Ba₂PbSrTe₄ in P2/m was studied in vdW-DF-cx (remark: doubtful), where its electron band mass equals 0.26 m_0. BaPdSiZn₂ in I4mm was studied in vdW-DF3-opt2, where its cell volume per atom equals 20 Å^3/atom. Within r²SCAN+D3(BJ), BaLaNO in Cm (remark: doubtful) is found to have a mean high-frequency relative permittivity of 5.910 and a long-wavelength refractive index n∞ averaged over polarisation directions of 2.431. LuMn₂Sb₂ in P-3m1 was studied in vdW-DF2, where its E_form equals -0.1 eV per atom. Within DFT-r2SCAN, HgZnSe2 in Pmc21 is found to have a cell volume per atom of 26 Å^3/atom. Pb2CdSn2S5 in R-3m was studied in DFT-HSE06, where its calculated energy gap equals 0.6 eV. MoPt₂ in Immm was studied in optB88-vdW, where its lowest ω_opt(Γ) (< 0 if imaginary) equals 107.7 1/cm. Within DFT-HSE06, AuClCsI in Cm is found to have a calculated energy gap of 4.4 eV. ordered Mg₀.₇₅Zn₀.₂₅O in Pmmm (at 4 GPa) was studied in SCAN+rVV10, where its calculated lowest direct band-gap energy E_dir equals 4.470 eV. Br₂CaZn in R-3m was studied in DFT-PBEsol, where its E_form equals -1.3 eV per atom. Within PET-OMAD-S+D3(BJ) (machine-learned potential), CdZnTe2 in P3m1 is found to have a cell volume per atom of 30 Å^3/atom. BrCl₄Cs₂ITe in I4mm was studied in DFT-PBEsol, where its hole effective mass mh* harmonically averaged over directions equals 1.443 m_0, its arithmetic mean of the Voigt and Reuss shear moduli equals 5.89 GPa, its VRH-averaged elastic modulus E equals 14.95 GPa, its highest Gamma-point phonon wavenumber of the calculated cell equals 259.9 1/cm, its E_mix (ref. Cs₂TeCl₄Br₂ and Cs₂TeCl₄I₂, both I4/mmm) equals 3.052 meV per atom and its Poisson's ratio (Voigt–Reuss–Hill average) equals 0.268.